When a (010)-oriented orthorhombic Ti5NbCo6 surface (Immm) (9.7 Å film) is calculated with DFT (PBEsol), the surface formation energy is 3.00 J m⁻².
When HfSeTe (Pm) is calculated with DFT-LDA, the density of states within about 0.4 eV of the Fermi energy is 0.189 states/eV per atom.
We ran r2SCAN meta-GGA on a neutral Rh-on-Si antisite defect in orthorhombic Ti2Rh5Si (Pbam) (32-atom cell) and found that its average outward displacement of the defect's nearest neighbors is 0.011 Å and its maximum atomic displacement in the host lattice is 0.205 Å.
We ran HSE06 hybrid DFT on TaMo7Ga4C4 (P-6m2) (middle pair) and found that its density of states within about 0.4 eV of the Fermi energy is 0.444 states/eV per atom.
When a (11-20)-oriented rhombohedral RhNiCu2 surface (R-3m) (3.9 Å film) is calculated with HSE06 hybrid DFT, the work function is 4.09 eV.
Experiment gives bulk In2Te3 (F-43m) a smallest direct gap of 1.14 eV (298 K). When a sheet of In2Te3 (P1) (3 layers) is calculated with HSE06+D3(BJ), the calculated minimum direct band gap is 0.663 eV.
When SnPb5SeS5 (Pm) is calculated with AM05, the calculated energy band gap is 0.47 eV.
We ran r2SCAN meta-GGA on a (10-10) slab of Ti2NiAl3 (about 9 Å thick (on the ordered crystal's own axes), with Pt for the outermost Al) (remark: doubtful) and found that its work function is 4.11 eV.
We ran HSE06 hybrid DFT on a (101)-oriented tetragonal Ti6CBi2 surface (I4/mmm) (14.5 Å film) and found that its calculated energy band gap is 0.00 eV.
We ran mBEEF on Ir at the Co position in tetragonal FeCoPd6 (P4/mmm) (1 in 4) and found that its density of states within about 0.4 eV of the Fermi energy is 0.835 states/eV per atom, its spin polarisation of the electronic states near the Fermi level is -43.66 %, its net magnetic moment of the simulation cell (spin only) is 28.96 μB and its highest spin magnetic moment among all atomic sites is 3.549 μB.
When a neutral Si vacancy (site 4 of 8) in SnGe5Si8 (Cm) (42-atom cell) is calculated with r2SCAN meta-GGA, the average outward displacement of the defect's nearest neighbors is -0.217 Å and the maximum atomic displacement in the host lattice is 0.401 Å.
When P at the C position (site 3 of 3) in monoclinic Ge3SiC4 (Cm) (1 in 16) is calculated with HSE06 hybrid DFT (remark: doubtful: it includes the strain energy of another functional's geometry), the ΔE_sub is 0.31 eV.
We ran r2SCAN-L on trigonal HfZrTiTe6 (P3m1) and found that its density of states within about 0.4 eV of the Fermi energy is 0.367 states/eV per atom.
When Cr at the Al position (next to 9 Al and 3 Mn) in γ2-Mn5Al8 (R3m) (1 in 16) is calculated with PBEsol+DMFT, the maximum PM-phase persistent d-shell moment is 2.149 μB and the max. d-shell μ_inst is 2.805 μB.
Measurements on undoped As2Te3 (monoclinic, C2/m) find a band gap of 1.0 eV (0 K). When Nb substituting for As (3-fold site) in alpha-As2Te3 (C2/m) (1 in 12) is calculated with r2SCAN0 (remark: doubtful: a hybrid seldom loses a moment, so this one has probably kept a false state from its start), the calculated maximum gap around the Fermi energy is 1.076 eV, the calculated energy of the lowest unoccupied state relative to the highest occupied state is 1.076 eV, the net magnetic moment of the simulation cell (spin only) is 0.000 μB and the highest spin magnetic moment among all atomic sites is 0.689 μB.
When a (010) film of NaGaO2 (about 7 Å thick, with K for the outermost Na) is calculated with r2SCAN meta-GGA, the CBM depth below vacuum is 2.07 eV.
We ran AM05 on MnPd14Ga (P4/mmm) and found that its density of states within about 0.4 eV of the Fermi energy is 1.212 states/eV per atom, its spin polarisation of the electronic states near the Fermi level is 3.45 % and its highest spin magnetic moment among all atomic sites is 3.795 μB.
When the (100) surface of AgCd2GaSe4 (I-42m) (15.0 Å film) is calculated with DFT (PBEsol), the CBM depth below vacuum is 5.09 eV.
When a (100)-oriented orthorhombic In4GaP4As surface (Imm2) (6.2 Å film) is calculated with HSE06 hybrid DFT, the calculated energy band gap is 0.95 eV.
When a (110)-oriented tetragonal Ti4WRu3 surface (P4/mmm) (8.6 Å film) is calculated with DFT (PBEsol), the density of states within about 0.2 eV of the Fermi energy is 0.947 states/eV per atom.
When a (010)-oriented monoclinic Ti4TaMn surface (C2/m) (6.6 Å film) is calculated with PET-OMat-S (machine-learned potential), the surface formation energy is 1.86 J m⁻².
We ran HSE06 hybrid DFT on a neutral Cu vacancy in tetragonal Ag2CuSn (P4/mmm) (32-atom cell, from the pure elements) (remark: doubtful: it includes the strain energy of another functional's geometry) and found that its energy of formation is 0.29 eV.
When a neutral P-on-Ga antisite defect (site 4 of 5) in triclinic Ga5AlPSb5 (P1) (24-atom cell) is calculated with HSE06 hybrid DFT, the calculated energy of the lowest unoccupied state relative to the highest occupied state is 0.000 eV.
We ran DFT-LDA on Au substituting for Ga in HfCuGaAl (Pmmm) (1 in 8) (remark: doubtful: it includes the strain energy of another functional's geometry) and found that its ΔE_sub is 0.35 eV.
When orthorhombic Pd13Ag3 (Amm2) is calculated with SOGGA11, the density of states within about 0.4 eV of the Fermi energy is 1.425 states/eV per atom.
We ran SevenNet-l3i5 (machine-learned potential) on GaSnBi (Cm) (remark: doubtful: it relaxed to a cell whose proportions differ from the given one's by over 8%) and found that its B_0 is 41 GPa.
When tetragonal CaRu4Sn6 (I-42m) is calculated with PET-OMAD-S (machine-learned potential), the atomic volume is 20.8 Å3/atom.
When neutral H at an interstitial site in tetragonal Ba2Au4Zn3Ga (P-4m2) (30-atom cell, from the pure elements) is calculated with DFT (PBEsol), the energy of formation is 0.06 eV.
When a neutral Rh-on-Hf antisite defect in rhombohedral Hf2RhAl3 (R-3m) (24-atom cell, from the pure elements) is calculated with PET-MAD-S 1.6 (machine-learned potential), the energy of formation is -0.12 eV.
We ran r2SCAN meta-GGA on tetragonal Zr2AuGe2 (P4/mbm) and found that its atomic volume is 18.4 Å3/atom.
We ran DFT (PBEsol) on orthorhombic Ag2SiSeTe2 (Cmc2_1) and found that its B_0 is 51 GPa.
When Si at the Ga position (site 2 of 2) in monoclinic Ga2Al3BAs6 (Pm) (1 in 4) is calculated with r2SCAN meta-GGA (remark: doubtful), the ΔE_sub is 1.54 eV.